compound, space group, experimental value, method, result
Ca3Mg7Rh4, No. 12, -, r²SCAN, mean Bader basin volume (Ca) 14.8 Å³; mean Bader basin volume (Mg) 9.0 Å³; mean Bader basin volume (Rh) 46.1 Å³
MgZrCl6, No. 163, -, r2SCAN+rVV10, mean Bader charge (Mg) 1.74 e; mean Bader charge (Zr) 2.46 e; mean Bader charge (Cl) -0.70 e
ThNiAs, No. 109, -, r²SCAN, quadrupole coupling size (Ni) 13.2 MHz; highest NQR line (Ni) 6.61 MHz; field gradient Vzz (As) -3.67 ×10²¹ V/m²; field gradient's asymmetry (As) 0.33; quadrupole coupling size (As) 27.6 MHz; highest NQR line (As) 14.0 MHz
SrAuZn2Ge, No. 107, -, r²SCAN, field gradient Vzz (Sr) 4.06 ×10²¹ V/m²; field gradient's asymmetry (Sr) 0.00; quadrupole coupling size (Sr) 29.9 MHz; highest NQR line (Sr) 4.99 MHz; field gradient Vzz (Zn) 1.62 ×10²¹ V/m²; field gradient's asymmetry (Zn) 0.30
Ac3CoO6, No. 36, -, r2SCAN+U, magnetisation 0.27 T
Ba6Sr, No. 166, -, r²SCAN, nearest neighbours (Ba–Ba) 4.33 Å; nearest neighbours (Ba–Sr) 4.36 Å
Ag2TeSe2S, No. 9, -, r2SCAN+rVV10, electron density of states mass 0.57 m_e; effective density of conduction states at 300 K 1.1e+19 per cm³; distance to the next conduction band 0.42 eV; hole mass 0.58 m_e; hole density of states mass 0.76 m_e; effective density of valence states at 300 K 1.7e+19 per cm³
Ba2Au4Sn3Ge, P-4m2, -, r²SCAN, theoretical band gap with spin-orbit coupling 0.00 eV
PbZnBP2O9, No. 2, -, r²SCAN, mean Bader charge (Pb) 1.55 e; mean Bader charge (Zn) 1.46 e; mean Bader charge (B) 2.45 e; mean Bader charge (P) 3.88 e; mean Bader charge (O) -1.47 e
Co3Rh2Pt2, C2/m, -, r²SCAN, field gradient Vzz (Rh) 1.17 ×10²¹ V/m²; field gradient's asymmetry (Rh) 0.69
La3SnTe2, No. 15, -, r2SCAN+rVV10, bulk modulus 56 GPa
LaY2Sn7, No. 65, -, r²SCAN, permittivity at 633 nm (ε1) -10; permittivity at 633 nm (ε2) 25
Ti3Ru4Sn, Pmmm, -, r²SCAN, mean Bader basin volume (Ti) 9.2 Å³; mean Bader basin volume (Ru) 19.1 Å³; mean Bader basin volume (Sn) 15.3 Å³
palladium diantimonide, No. 58, "PdSb2 (Pa-3): band gap 0 eV (a metal, no gap)", r²SCAN, theoretical band gap 0.00 eV
C4H6N6O6, No. 2, -, HSE06, theoretical band gap 3.11 eV
Sc3PtAu2, No. 123, -, r²SCAN, elastic constant (C11) 165 GPa; elastic constant (C12) 112 GPa; elastic constant (C13) 105 GPa; elastic constant (C33) 166 GPa; elastic constant (C44) 52.9 GPa; elastic constant (C66) 51.0 GPa
Na2CeYF8, No. 119, -, r2SCAN+U, mean Bader basin volume (Na) 8.2 Å³; mean Bader basin volume (Ce) 17.0 Å³; mean Bader basin volume (Y) 12.0 Å³; mean Bader basin volume (F) 15.1 Å³
Sr3PdZn2, Pnma, -, r²SCAN, nearest neighbours (Pd–Zn) 2.61 Å; nearest neighbours (Sr–Pd) 3.17 Å
LiVF3, No. 161, -, HSE06, theoretical least direct gap 3.77 eV
LaAg3Ga, Cmcm, -, r²SCAN, quadrupole coupling size (Ga) 4.51 MHz; highest NQR line (Ga) 2.59 MHz
HgCdTe2, Cm, -, r2SCAN+rVV10, shear modulus 12.9 GPa; Young's modulus 35.1 GPa; Poisson ratio 0.36; density 6.80 g/cm³; hydrostatic bulk modulus 42.6 GPa; universal anisotropy index 0.35
Tl3Cu2HgF9, No. 164, -, r²SCAN, theoretical band gap 0.00 eV
Li4Pu3S8, No. 166, -, r²SCAN, volume 23.0 Å³/atom
Sr2Pt3AlGe4, P-4m2, -, r²SCAN, states at the Fermi level per eV per atom of its element (Sr 4d) 0.31; states at the Fermi level per eV per atom of its element (Pt 5d) 0.27; states at the Fermi level per eV per atom of its element (Al 3p) 0.14; states at the Fermi level per eV per atom of its element (Ge 4s) 0.055; states at the Fermi level per eV per atom of its element (Ge 4p) 0.38
RbEuAsS3, No. 14, -, r2SCAN+rVV10, electron density of states mass 2.6 m_e; effective density of conduction states at 300 K 1.1e+20 per cm³; distance to the next conduction band of its spin 0.00 eV; distance to the conduction bottom of the other spin 0.07 eV; hole density of states mass 27 m_e; effective density of valence states at 300 K 3.5e+21 per cm³
Y3Ag2Ge4, No. 12, -, r²SCAN, unscreened plasma energy of free electrons 3.33 eV; least unscreened plasma energy over polarisations 2.22 eV; lowest plasmon 14.39 eV; sunlight absorbed by an opaque piece 47 %; daylight through a 10 nm film 24 %; width of hyperbolic range 0.00 eV
MoP4O12, No. 2, -, r2SCAN+U, field gradient Vzz (Mo) -11.5 ×10²¹ V/m²; field gradient's asymmetry (Mo) 0.73; quadrupole coupling size (Mo) 6.10 MHz; highest NQR line (Mo) 1.69 MHz
Zr4RhPd3, No. 6, -, r²SCAN, resistivity times mean free path along worst axis 21.0 ×10⁻¹⁶ Ω m²
ScCu4Zn2Al, R-3m, -, r²SCAN, colour CIELAB (L*) 80; colour CIELAB (a*) 1; colour CIELAB (b*) 1; colour CIELAB (C*) 2
C16H16N2O2S, No. 2, -, r2SCAN+rVV10, "electrons per atom (filled shells, C 2p) 2.7; band centre from the valence band top (filled shells, C 2p) -5.12 eV; electrons per atom (filled shells, H 1s) 0.7; band centre from the valence band top (filled shells, H 1s) -5.91 eV; electrons per atom (filled shells, O 2p) 4.4; band centre from the valence band top (filled shells, O 2p) -4.29 eV"
Pd2CuSn, No. 51, -, r²SCAN, resistivity times mean free path along worst axis 11.3 ×10⁻¹⁶ Ω m²
Cs4RhO4, No. 87, -, r2SCAN+rVV10, energy above hull 8 meV/atom; cohesive energy 3.59 eV/atom; density 5.42 g/cm³